First-principles data

DFT-r2SCAN predicts that In2AlP2As (P-3m1, No. 164) has an electron-phonon resistivity at 300 K of 52.6 μΩ·cm. PET-OMAD-S (machine-learned potential) predicts that MgPbSn2Te4 (P2/m, No. 10) has an E_form of -0.42 eV per atom.